Computed values

Al2O3 on GaN(0001), Ga atom (bonded to 3 N at 1.99 to 2.05 Å; 1.8 Å from the defect's centre; 0.6 Å into the GaN from the interface at the Ga face (0001) of GaN) at an O vacancy (charge 0; 1.1 Å into the amorphous Al2O3 from the interface at the Ga face (0001) of GaN) in a stack by HSE06 ΔSCF (remark: atoms' shifts narrowly missed their lab check; one small model of the interface; the glass has partly ordered) -> change in the same atom's Ga 2p binding energy on introducing the defect -0.59 eV